Simulation summary

Crystal, Space group, Case, Method, Remark, Result
α-cristobalite SiO2(101) with 4.9 single silanols per nm², -, "band of the O-H stretch of weakly hydrogen-bonded OH bonded to Si (the higher in wavenumber of 2 such; 2 modes per cell) at the reacting site before the step Mo(CO)6 → Mo(CO)5* + CO, 1.6 nm² cell", GGA-PBEsol, -, mean length of the stretching bonds 0.979 Å
amorphous InGaZnO4 with 6.9 OH per nm², -, "band of the C-C stretch of CH3 bonded to C (mixed with the rock of CH3 bonded to C; the 2nd highest in wavenumber of 3 such; one mode per cell) at the reacting site before the step O-H* + O-SiH2(NHtBu)* → (O)2SiH2* + tBuNH2 (earlier: SiH2(NHtBu)2 binds at O-H and loses NHtBu as tBuNH2), 1.2 nm² cell", GGA-PBEsol, "one small patch, and a learned potential made the glass", mean length of the stretching bonds 1.529 Å
"fluorinated monoclinic HfO2(-111), with 18.3 F per nm²", -, "one impact of a neutral 25 eV Ar atom, incident at 30° from the normal, on a line that passes 1.02 Å from F 1.2 Å above the top and 1.97 Å from F 1.0 Å above the top, slab at 0 K, depths below the host's highest atom, negative above it", r2SCAN molecular dynamics, "the total energy wasn't well conserved; one trajectory, not a mean", kinetic energy of the slab (at 186.3 fs) 9.28 eV; kinetic energy of the slab (at 437.8 fs) 5.08 eV
hydrogen-passivated Si0.5Ge0.5(100)-2×1 surface with a single H bonded to every dimer atom, -, "etch step (*Ge)(*Si)Ge(OH)2 + H2O(g) → (*Ge)Ge(OH)3 + *SiH (H2O breaking the Ge-Si back bond; once the site has reacted with 1 H2O), at the Ge (initially O 1.79/1.80 Å, Si 2.40 Å, Ge 2.44 Å) where the 2.40 Å bond breaks, 1.22 nm² cell area", r2SCAN+rVV10, this method missed its lab check on barriers; one random arrangement of the alloy, activation barrier (from the adsorbed state) 1.73 eV; transition-state energy (relative to the separated reactants) 1.21 eV; reverse barrier 1.23 eV
β-ZrF4(100) with one extra ZrF4 unit, -, "reaction Zr* + 4 F* + 4 SiI4(g) → ZrI4(g) + 4 SiFI3(g) at the added Zr atom (originally bonded to 6 F), lateral cell area of 1.54 nm²", HSE06-D3(BJ)//r2SCAN+rVV10, r2SCAN+rVV10 missed its lab check on which materials etch, overall reaction energy per atom removed 0.88 eV
β-Si3N4(0001) with 6.0 NH2 and 6.0 NH per nm², -, "band of the bend of CH bonded to two C (mixed with the C-C stretch of CH bonded to two C; the 4th highest in wavenumber of 9 such; one mode per cell) at the reacting site after the step N-H* + SiPh(OMe)3 → N-SiPh(OMe)2* + MeOH, 1.5 nm² cell", rev-vdW-DF2, such values missed their lab check in r2SCAN+rVV10; the product may have lower forms, harmonic wavenumber 1068 cm-1
"NH2/H-terminated Si(100)-(2×1) (one of each per dimer, all NH2 on the same side of the dimer row)", -, "C atom (in CHF2; bonded to H and 2 F, and to N of the surface) of reacted CF2 (turned into CHF2 (with H from the slab, on N)), adsorption density 0.85 nm⁻²", r2SCAN on r2SCAN+rVV10 geometries, "other products may be lower; less sure, as electrons probably drifted into a level that the hole pulls down", "Bader charge of C (with the core hole, counting its charge) 0.49 e; adsorbate's gain of Bader electrons with the core hole (which overstates the charge transfer) 0.89"
tetragonal rutile stannic oxide, -, "Be(Sn), charge state -2, off-center Be, free-carrier scattering neglected, defect concentration 1×10²⁰ cm⁻³", r2SCAN + T-matrix and Boltzmann transport, this method missed its lab check on dopants that give free carriers; the defect's scattering is probably a little low, mean phonon-defect scattering rate from the force-constant change alone (1.5 THz) 9.4 ns⁻¹; mean phonon-defect scattering rate from the force-constant change alone (2 THz) 110 ns⁻¹; mean phonon-defect scattering rate from the force-constant change alone (3 THz) 120 ns⁻¹; mean phonon-defect scattering rate from the force-constant change alone (4 THz) 94 ns⁻¹; mean phonon-defect scattering rate from the force-constant change alone (6 THz) 130 ns⁻¹; mean phonon-defect scattering rate from the force-constant change alone (8 THz) 110 ns⁻¹
magnesia (MgO), No. 225, "Na(Mg)–Li(Mg) complex, charge 0, spin 1, about C2v symmetry, nucleus: Mg with 6 O at 2.03 to 2.13 Å, 2.03 Å from the atom with the most spin, mean of 2 alike", HSE06 hybrid DFT, "HSE06, which gave the structure, may spread the hole too far", quadrupole coupling eQVzz/h of ²⁵Mg -2.16 MHz; field-gradient asymmetry η 0.69; net spin on the atom (in its Voronoi cell) -0.004 electrons; net s spin on the atom (in its PAW sphere) -0.002 electrons; net p spin on the atom (in its PAW sphere) -0.001 electrons
cobalt metal (Co), No. 194, "free-standing (0001) nanofilm (thickness 1.19 nm), slab of 6 atomic layers, ordered F adlayer (9.6 atoms/nm²) on the top surface", r2SCAN on rescaled PBEsol geometries, -, density of states at the Fermi level (per atom of the conductor) 0.479 states/(eV atom)
gas-phase ligand exchange Pt(CH3)2(cod) + TiCl4 → Pt(CH3)(cod)Cl + Ti(CH3)Cl3, -, "cod: 1,5-cyclooctadiene", transition-state theory with Eckart tunneling on ωB97M-V//ωB97X-D3(BJ), not checked against measurements, "log10 of the rate constant in cm³ molecule⁻¹ s⁻¹ (100 °C, high-pressure limit) -25.1; log10 of the rate constant in cm³ molecule⁻¹ s⁻¹ (200 °C, high-pressure limit) -23.3; log10 of the rate constant in cm³ molecule⁻¹ s⁻¹ (300 °C, high-pressure limit) -22.0; log10 of the rate constant in cm³ molecule⁻¹ s⁻¹ (400 °C, high-pressure limit) -21.1"
chlorine substituting for oxygen in amorphous gallium zinc oxide with Ga:Zn = 1:5, -, "mean over sites, EF = Ec, versus ½Cl2 and ½O2", HSE06 hybrid DFT, a learned potential made the glass; not checked against measurements, formation energy (charge +1) 1.71 eV
free-standing (-111) slab of monoclinic (P21/c) Hf0.5Zr0.5O2 with 6 cation layers, -, "Hf and Zr in alternate planes, 2×1 cell, bare, doped with 1 Si for Hf per 88 Å² cell, dopants in the middle layers", r2SCAN on r2SCAN+rVV10 geometries, not checked against measurements, solution energy (taking up α-cristobalite and giving off monoclinic HfO2) 2.240 eV per Si; magnitude of the change on doping in the vacuum-level step 0.19 eV
the reaction MoOCl4* → MoCl4* + O* on Mo(321) precovered with 5.4 Si per nm², -, 1.11 nm² cell, harmonic transition-state theory on r2SCAN+rVV10//rev-vdW-DF2, "the same calculation in rev-vdW-DF2 missed its lab check on clean surfaces' barriers; it may split as it lands; the barrier may be too high, as the path starts above the reactants' lowest state; may be too fast, as any rise to the separated fragments isn't counted; further bonds break past the saddle", log10 of the forward rate constant in s⁻¹ (200 °C) 7.5; log10 of the forward rate constant in s⁻¹ (300 °C) 8.5; log10 of the forward rate constant in s⁻¹ (400 °C) 9.2
pristine Rh(111) slab, -, "band of the C-H stretch of CH3 bonded to C (the lower in wavenumber of 2 such; one mode per cell) at the reacting site before the step Et* + H* → C2H6 (earlier: C2H6 dissociates at a bond to H), lateral cell size 1.0 nm²", GGA-PBEsol, -, mean length of the stretching bonds 1.148 Å
the aqueous cleavage of the Ge-Ge bond of GeH2(GeH3)-GeH3 (a cluster model of germanium) by F⁻, -, "2 further explicit waters, etchant at 1 mol/L, direct path with no adduct", r2SCAN-D4/SMD//B3LYP-D4, this method missed its lab check, "Gibbs energy of the reactant complex relative to the separated reactants (25 °C) 32.8 kJ/mol; Gibbs energy of the first intermediate relative to the separated reactants (with the bond broken and a new group on the center, 25 °C) 120.4 kJ/mol; Gibbs energy of the second intermediate relative to the separated reactants (with the bond broken and a new group on the center, 25 °C) 121.5 kJ/mol; Gibbs energy of the third transition state relative to the separated reactants (H transfer, 25 °C) 130.1 kJ/mol; Gibbs energy of the product complex relative to the separated reactants (25 °C) 60.3 kJ/mol"
single Ta atom on freestanding monolayer 1H-MoSe2 with one Mo and three adjacent Se atoms removed from the upper face, -, at the first-order saddle point of the penetration path, r2SCAN+rVV10, -, deformation energy of the sheet 1.40 eV
ligand-exchange pathway from WHCl4 + SiH4 to WH2Cl3 + SiH3Cl in the gas phase, -, -, ωB97M-V//ωB97X-D3(BJ) (ωB97X-V for some structures), -, Eckart tunneling factor at the highest transition state (100 °C) 1; Eckart tunneling factor at the highest transition state (200 °C) 1; Eckart tunneling factor at the highest transition state (300 °C) 1; Eckart tunneling factor at the highest transition state (400 °C) 1
amorphous In-Zn oxide (In:Zn = 2:1), -, "O atom (bonded to 2 In and 1 Zn; to 3 In and 1 Zn without the defect; 3.93 Å from the defect) at interstitial H (charge -1; as a hydroxyl; nearest metals In at 2.4 Å, In at 2.6 Å, Zn at 2.7 Å, Zn at 2.7 Å and In at 2.8 Å)", r2SCAN meta-GGA, "not checked against measurements; a learned potential made the glass; it may ionize in a larger cell; metals trap two of the electrons, and in HSE06 such forms are almost never as stable as charge +1; without the cell's charged background, about 0.2 eV higher per unit of positive charge; with the core hole its sign may differ", initial-state O 1s binding-energy shift (relative to its element's mean in the defect-free film) -0.38 eV; initial-state O 1s binding-energy shift (relative to the same atom without the defect) -0.50 eV
amorphous ZrB2, -, -, r2SCAN meta-GGA, not checked against measurements; a learned potential made the glass, density 5.58 g/cm³; rough bulk modulus 190 GPa
Mo(N(CH3)2)3 adsorbed on Mo/Si-terminated tetragonal MoSi2(110), -, -, RPBE//rev-vdW-DF2, the same calculation in rev-vdW-DF2 missed its lab check, "formation energy (against Mo(s), CH4(g), NH3(g) and H2(g)) 6.95 eV"
"MoF5(ads) on Mo3Si(110) (Si-term., 3.0 N(CH3)2/nm² preadsorbed)", -, simulation cell of 1.35 nm² in the surface plane, r2SCAN+rVV10//rev-vdW-DF2, "the same calculation in rev-vdW-DF2 missed its lab check on clean surfaces; the layer rearranges into a higher form than its reference, and a lower one may exist", adsorption energy (negative if bound) -2.92 eV
gallium ad-atom on a single freestanding sheet of 2H-phase MoS2, -, -, r2SCAN+rVV10, -, most stable charge with Fermi level in mid gap 1 e
titanium (Ti), No. 194, "P diffusing interstitially, fastest direction, in the (001) plane, at 1 bar P2, assuming a dilute solution and no compound formation", RPBE + harmonic transition-state theory on rescaled r2SCAN geometries and vibrations, "not checked against measurements; reaching this path from the most stable site may cost more; beyond the dilute limit, so only a formal value", log10 of the permeability in atoms/(m s) (100 °C) 29.2; log10 of the permeability in atoms/(m s) (400 °C) 24.3; log10 of the permeability in atoms/(m s) (800 °C) 22.1
"cleavage of the boron–nitrogen bond of B(NH2)2-NHB(NH2)2, a cluster model of BN, by water in aqueous solution", -, "3 additional explicit water molecules, pure water, associative mechanism", ωB97M-V/SMD//B3LYP-D4, this method missed its lab check, "Gibbs energy barrier at 25 °C (largest rise from the reactants or any minimum reached first) 96.9 kJ/mol; log10 of the Eyring rate per bond in s⁻¹ (25 °C, in pure water) -4.2"
gas-phase dissociative electron attachment e⁻ + Zn(dmp)2 → Zn(dmp)⁻ (rearranged) + dmp, -, dmp: 3-dimethylaminopropyl, B2GP-PLYP-D3(BJ)//ωB97X-D3(BJ), not checked against measurements, thermochemical threshold energy at 0 K 2.86 eV
rutile GeO2, P42/mnm, "As on Ge's site next to As on Ge's site, in its lowest form at each charge", HSE06 hybrid DFT, the pair may not be bound; its two charges lie on unlike sites or axes; not checked against measurements, transition level above the valence band top at a hydrostatic volume change of -1.5% (+2/0) 3.293 eV; transition level above the valence band top at a hydrostatic volume change of +1.5% (+2/0) 3.074 eV; transition level above the valence band top at -2% biaxial strain in the (001) plane (+2/0) 3.320 eV; transition level above the valence band top at +2% biaxial strain in the (001) plane (+2/0) 3.126 eV; transition level above the valence band top at -1% strain under uniaxial stress along [100] (+2/0) 3.200 eV; transition level above the valence band top at +1% strain under uniaxial stress along [100] (+2/0) 3.172 eV
gas-phase reaction CH2CCHNH2 → CH2CCH + NH2, -, -, a collision-limit estimate on ωB97M(2)//PBE0-D3(BJ) with Lindemann falloff, not checked against measurements, "log10 of an upper bound on the rate constant in s⁻¹ (300 °C, in 100 Pa of N2) -11.7"
"wurtzite GaN alloyed with Zn and Si at 8.33% and 8.33% of the cation sites, respectively", -, "(0001) film, εxx = εyy = +2%, single SQS cell (Ga40Zn4Si4N48), lowest unconstrained switching pathway found, 48 f.u. switched", HSE06 on r2SCAN+rVV10 geometries, not checked against measurements, switching barrier 92.5 meV per formula unit
cubic SrTiO3 (Pm-3m) with Mo/(Mo+Ti) = 6.25% (1.0×10²¹ cm⁻³), -, "periodic array of neutral dopants, at the undoped r2SCAN lattice, site symmetry m-3m, no spin-orbit coupling", r2SCAN meta-GGA, "not checked against measurements; another form is close in energy, and other methods may prefer it; its carriers are neither clearly free nor bound", calculated mean energy of the majority-spin Mo d level in the gap (above the valence band edge) 2.11 eV; calculated bottom of the majority-spin Mo d level in the gap (above the valence band edge) 1.84 eV; calculated top of the majority-spin Mo d level in the gap (above the valence band edge) 2.32 eV; filling of the majority-spin Mo d level in the gap 63 %; share on Mo of the majority-spin Mo d level in the gap 53 %
reaction Al(Me-amd)I* → AlI* + Me-amd* on Al-terminated Ni2Al3(10-11), -, "Me-amd: N,N'-dimethylacetamidinate", rev-vdW-DF2, -, Al-N distance in the transition state (breaking bond) 2.63 Å; magnitude of the transition state's imaginary frequency (rigid slab) 106 cm-1; net Bader charge on the adsorbate in the transition state -1.40 e; zero-point correction to the forward barrier 0.01 eV
amorphous In-Ga oxide (In:Ga = 2:1), -, "O atom (bonded to 2 In and 1 Ga at 1.82 to 2.17 Å), defect-free, quenched sample 8", r2SCAN meta-GGA, such values missed their lab check; a learned potential made the glass, quadrupole coupling C_Q of ¹⁷O 3.37 MHz; field-gradient asymmetry η 0.19